Task: estimate the r2SCAN + harmonic transition-state theory result for a Ge dangling bond (backed by two Si and one Ge) near the interface of SiO2 on relaxed Si0.5Ge0.5(001) (0.5 Å into the Si0.5Ge0.5 from interface 2, total charge 0, reaction: Ge-H + HCl → Ge-Cl + H2) (remark: one path at one site in one model; only H's modes are counted; no tunnelling; not checked against measurements).
Answer: kinetic isotope effect on the reverse rate, hydrogen over deuterium (at 125 °C) 2.2 and kinetic isotope effect on the reverse rate, hydrogen over deuterium (at 400 °C) 2.0